Computed values

* B2 HfCo: GGA-PBEsol DOS within ~0.2 eV of E$_F$ 1.047 states/eV per atom, average band velocity magnitude at E$_F$ 3.558 10⁵ m/s, largest on-site spin moment 0.708 μB
* rhombohedral Bi, (11-20)-oriented surface, film thickness 9.1 Å: DFT-LDA (remark: doubtful) DOS within ~0.2 eV of E$_F$ 0.263 states/eV per atom